First-principles data

Crystal; System; Functional; Remark; Harmonic frequency [cm^-1]
clean AlAs(110); "band of the bend of AsH bonded to three Al (the higher in wavenumber of 2 such; one mode per cell) at the reacting site after the step AsH2C(CH3)3(g) → AsHC(CH3)3* + H* (at two bonded surface atoms (bare Al and bare As)), slab model with a cell area of 1.4 nm²"; rev-vdW-DF2; the product may have lower forms; 555